First-principles data

| Crystal | Symmetry | Functional | Result |
|---|---|---|---|
| GaAlNSb | Pmm2 | WC | density of states within about 0.2 eV of the Fermi level 0.313 states/eV per atom; mean Fermi velocity 7.389 10⁵ m/s |
| Si2CO6 | C222 | HSE06@PBE | computed band gap 7.90 eV |